WC$_{3}$O$_{8}$ (C2) (under 8 GPa) was studied in DFT (PBEsol), where its maximum distance from W to its first-shell neighbors equals 1.981 Å and its volumetric strain equals -5.862 %.
Within DFT (PBEsol), NbW$_{2}$Mo (Pmmm) is found to have a maximum distance from W to its first-shell neighbors of 2.755 Å.
Within PBE+D3(BJ), orthorhombic WMo2ReSe8 (Pmm2, orthorhombic) (-2% equibiaxial strain in (010)) is found to have a maximum distance from W to its first-shell neighbors of 2.519 Å and a strain component in the direction normal to (010) of 1.016 %.
W3MoC4 (Amm2) (+2.25% uniaxial strain along [100]) was studied in DFT (PBE), where its maximum distance from W to its first-shell neighbors equals 2.220 Å and its ⟨ε$_{⊥}$⟩ equals -0.468 %.
Within DFT (PBE), NbWMo$_{6}$ (Pmmm) is found to have a maximum distance from W to its first-shell neighbors of 2.757 Å.
Within DFT (r2SCAN), WTiGe2 (Pmm2) (-1.5% uniaxial strain along [001]) is found to have a maximum distance from W to its first-shell neighbors of 3.144 Å and a ⟨ε$_{⊥}$⟩ of 0.457 %.
Within DFT-LDA, TiWO$_{5}$ (Amm2) (uniaxial strain ε = -0.8% along [010]) is found to have a maximum distance from W to its first-shell neighbors of 2.002 Å and a ⟨ε$_{⊥}$⟩ of 0.247 %.
Within DFT (PBEsol), HfWO$_{5}$ (Pm) (+4.5% isotropic strain within the (100) plane) is found to have a maximum distance from W to its first-shell neighbors of 2.014 Å.
Within DFT (PBEsol), W$_{2}$MoSi$_{6}$ (C222) (under 2.5 GPa) is found to have a maximum distance from W to its first-shell neighbors of 2.653 Å and a volumetric strain of -1.062 %.
Within PBE+D3(BJ), ordered W$_{0.5}$Mo$_{0.5}$SSe (Pm) (-3% isotropic strain within the (001) plane) is found to have a maximum distance from W to its first-shell neighbors of 2.520 Å and a strain component in the direction normal to (001) of 1.660 %.
W4S3Te5 (Pm) (+1% uniaxial strain along [010]) was studied in r2SCAN+D3(BJ), where its maximum distance from W to its first-shell neighbors equals 2.839 Å and its ⟨ε$_{⊥}$⟩ equals -0.277 %.
W2MoO9 (Cmmm) (+2% biaxial strain in the (001) plane) was studied in DFT (PBE), where its maximum distance from W to its first-shell neighbors equals 1.951 Å and its strain component in the direction normal to (001) equals -0.232 %.
TiW2NbSi4 (Pmm2) (+1% uniaxial strain along [010]) was studied in DFT (r2SCAN), where its maximum distance from W to its first-shell neighbors equals 3.105 Å and its ⟨ε$_{⊥}$⟩ equals -0.393 %.
Hf$_{3}$W$_{3}$C$_{5}$ (Cm) (+1.5% isotropic strain within the (001) plane) was studied in DFT (r2SCAN), where its maximum distance from W to its first-shell neighbors equals 2.261 Å and its strain component in the direction normal to (001) equals -0.934 %.
Within DFT (r2SCAN), W3Ge2Si4 (Cm) (+0.75% biaxial strain in the (100) plane) is found to have a maximum distance from W to its first-shell neighbors of 2.725 Å and a strain component in the direction normal to (100) of -0.249 %.
WMo3 (P2/m) (-3% biaxial strain in the (001) plane) was studied in DFT (PBEsol), where its maximum distance from W to its first-shell neighbors equals 2.790 Å and its strain component in the direction normal to (001) equals 3.116 %.
Within PBE+D3(BJ), ordered W$_{0.25}$Mo$_{0.75}$S$_{2}$ (Pmm2) (-1% isotropic strain within the (010) plane) is found to have a maximum distance from W to its first-shell neighbors of 2.399 Å and a strain component in the direction normal to (010) of 0.336 %.
WTaCN (Pm) (+1.5% isotropic strain within the (001) plane) was studied in DFT (r2SCAN), where its maximum distance from W to its first-shell neighbors equals 2.292 Å and its strain component in the direction normal to (001) equals -0.665 %.
NbW$_{5}$ (Cmmm) (under 3 GPa) was studied in DFT (PBEsol), where its maximum distance from W to its first-shell neighbors equals 3.204 Å and its volumetric strain equals -0.994 %.
ordered NbW$_{0.5}$Mo$_{0.5}$ (Pmm2) (under 4 GPa) was studied in DFT (PBE), where its maximum distance from W to its first-shell neighbors equals 2.807 Å and its volumetric strain equals -1.711 %.
Within DFT (PBE), TaWMo (Fmm2) (+1.5% biaxial strain in the (001) plane) is found to have a maximum distance from W to its first-shell neighbors of 2.842 Å and a strain component in the direction normal to (001) of -1.349 %.
Ti$_{2}$WGe$_{6}$ (C222) (+3% isotropic strain within the (001) plane) was studied in DFT (r2SCAN), where its maximum distance from W to its first-shell neighbors equals 2.925 Å and its strain component in the direction normal to (001) equals -1.057 %.
Within DFT (PBEsol), Ti$_{2}$W$_{3}$Cu (C2) (under 12 GPa) is found to have a maximum distance from W to its first-shell neighbors of 2.878 Å and a volumetric strain of -4.982 %.
Within DFT (PBE), WTiV$_{2}$O$_{8}$ (P2/m) (uniaxial strain ε = +3% along [001]) is found to have a maximum distance from W to its first-shell neighbors of 2.018 Å and a ⟨ε$_{⊥}$⟩ of -1.083 %.